Computed values

Crystal; Space group; Case; Method; Remark; Result
NbWO4 (niobium tungsten oxide); Cmmm, no. 65; +2.25% uniaxial strain along [001]; PBE; -; "longest W–neighbour distance in the first coordination sphere 2.060 angstrom; mean ε_trans -0.592 %"
TiWO5 (titanium tungsten oxide); Pmn21, no. 31; -1% biaxial strain in the (010) plane; PBEsol; -; "longest W–neighbour distance in the first coordination sphere 2.133 angstrom; strain perpendicular to the (010) plane 0.719 %"
ordered W0.25Mo0.75N; P2/m, no. 10; +3% uniaxial strain along [010]; PBE; -; "longest W–neighbour distance in the first coordination sphere 2.181 angstrom; mean ε_trans -0.698 %"
TaW3O8 (tantalum tungsten oxide); Pmmm, no. 47; -1.5% biaxial strain in the (100) plane; PBE; -; "longest W–neighbour distance in the first coordination sphere 2.054 angstrom; strain perpendicular to the (100) plane 1.272 %"
W-Pt-Al compound WPt6Al6; Cm, no. 8; -1% biaxial strain in the (001) plane; PBEsol; -; "longest W–neighbour distance in the first coordination sphere 3.343 angstrom; strain perpendicular to the (001) plane 0.972 %"
Nb2WMoS8 (niobium tungsten molybdenum sulfide); Pmm2, no. 25; +1% biaxial strain in the (010) plane; r2SCAN+D3(BJ); -; "longest W–neighbour distance in the first coordination sphere 2.428 angstrom; strain perpendicular to the (010) plane -0.234 %"
ordered W0.5Mo0.5N; Pmm2, no. 25; -1.5% uniaxial strain along [001]; PBE; -; "longest W–neighbour distance in the first coordination sphere 2.199 angstrom; mean ε_trans 0.344 %"
V2W3C2N3; Pm, no. 6; +1.5% biaxial strain in the (001) plane; LDA; -; "longest W–neighbour distance in the first coordination sphere 2.173 angstrom; strain perpendicular to the (001) plane -0.727 %"
zeta-Fe2N-type W2C; -; +1.6% uniaxial strain along [001]; PBEsol; -; "longest W–neighbour distance in the first coordination sphere 2.115 angstrom; mean ε_trans -0.455 %"
ordered WS1.2Se0.8; Cm, no. 8; -0.8% biaxial strain in the (001) plane; r2SCAN+D3(BJ); -; "longest W–neighbour distance in the first coordination sphere 2.538 angstrom; strain perpendicular to the (001) plane 0.649 %"
WMo3Te8; Pm; -1% biaxial strain in the (001) plane; PBE+D3(BJ); -; "longest W–neighbour distance in the first coordination sphere 2.837 angstrom; strain perpendicular to the (001) plane 1.226 %"
ordered W0.25Mo0.75O3; Pm, no. 6; +2.4% uniaxial strain along [100]; rev-vdW-DF2; -; "longest W–neighbour distance in the first coordination sphere 2.177 angstrom; mean ε_trans -0.743 %"
W3Mo3B2P2; Amm2, no. 38; -; PBEsol; -; longest W–neighbour distance in the first coordination sphere 3.071 angstrom
MoW2S9 (molybdenum tungsten sulfide); Cmmm, no. 65; at 2 GPa; PBEsol; -; "longest W–neighbour distance in the first coordination sphere 2.322 angstrom; relative volume change -2.553 %"
W2NbMoGe2Si6; Pm; +2% biaxial strain in the (001) plane; PBEsol; -; "longest W–neighbour distance in the first coordination sphere 2.718 angstrom; strain perpendicular to the (001) plane -0.758 %"
WMoP2I2; Pmc21, no. 26; -1% uniaxial strain along [001]; r2SCAN+D3(BJ); -; "longest W–neighbour distance in the first coordination sphere 2.990 angstrom; mean ε_trans 0.336 %"
W3MoSe8; Imm2; -0.5% biaxial strain in the (001) plane; PBE+D3(BJ); -; "longest W–neighbour distance in the first coordination sphere 2.537 angstrom; strain perpendicular to the (001) plane 0.131 %"
Hf2WTiO8 (hafnium tungsten titanium oxide); Pm, no. 6; -0.8% biaxial strain in the (001) plane; PBEsol; -; "longest W–neighbour distance in the first coordination sphere 2.043 angstrom; strain perpendicular to the (001) plane 0.975 %"
ordered W0.75Mo0.25N; Pmm2, no. 25; -; PBE; -; longest W–neighbour distance in the first coordination sphere 2.215 angstrom
W2MoSi6 (tungsten molybdenum silicide); C222, no. 21; +1% biaxial strain in the (001) plane; PBEsol; -; "longest W–neighbour distance in the first coordination sphere 2.691 angstrom; strain perpendicular to the (001) plane -0.628 %"
Nb2TiWO8 (niobium titanium tungsten oxide); Cm, no. 8; at 6 GPa; r²SCAN; doubtful: the cells may differ in a second way, such as a distortion that only some of them made, so their differences needn't come from the stated change; "longest W–neighbour distance in the first coordination sphere 2.240 angstrom; relative volume change -5.612 %"
W4Mo3; Fmm2; -; PBEsol; -; longest W–neighbour distance in the first coordination sphere 2.737 angstrom
NbW2MoSe8; Pmm2; +0.75% biaxial strain in the (010) plane; r2SCAN+D3(BJ); -; "longest W–neighbour distance in the first coordination sphere 2.549 angstrom; strain perpendicular to the (010) plane -0.306 %"
WNb2ReS8 (tungsten niobium rhenium sulfide); Pmm2, no. 25; -; r2SCAN+D3(BJ); -; longest W–neighbour distance in the first coordination sphere 2.413 angstrom
Zr-W-Al compound ZrWAl6; C2/m, no. 12; +1% biaxial strain in the (001) plane; PBEsol; -; "longest W–neighbour distance in the first coordination sphere 2.913 angstrom; strain perpendicular to the (001) plane -0.651 %"
W-Mo compound WMo6; Fmmm, no. 69; -2% biaxial strain in the (010) plane; PBEsol; -; "longest W–neighbour distance in the first coordination sphere 2.729 angstrom; strain perpendicular to the (010) plane 1.788 %"
W2Mo2S7Se; Pm, no. 6; -2% uniaxial strain along [010]; PBE+D3(BJ); -; "longest W–neighbour distance in the first coordination sphere 2.519 angstrom; mean ε_trans 0.338 %"
W3MoS4Se4; Pmm2, no. 25; -2% biaxial strain in the (010) plane; PBE+D3(BJ); -; "longest W–neighbour distance in the first coordination sphere 2.513 angstrom; strain perpendicular to the (010) plane 0.715 %"
W-Ag compound W2Ag; Fmmm, no. 69; -1.5% uniaxial strain along [100]; PBE; -; "longest W–neighbour distance in the first coordination sphere 3.303 angstrom; mean ε_trans 0.677 %"
W2TiMoSe8 (tungsten titanium molybdenum selenide); Pmm2, no. 25; -; r2SCAN+D3(BJ); -; longest W–neighbour distance in the first coordination sphere 2.535 angstrom
Nb3W4Mo; Cmm2; +2% biaxial strain in the (001) plane; PBE; -; "longest W–neighbour distance in the first coordination sphere 3.276 angstrom; strain perpendicular to the (001) plane -1.976 %"
ordered WGe0.5Si1.5; C2/m, no. 12; +1% uniaxial strain along [100]; PBEsol; -; "longest W–neighbour distance in the first coordination sphere 2.682 angstrom; mean ε_trans -0.165 %"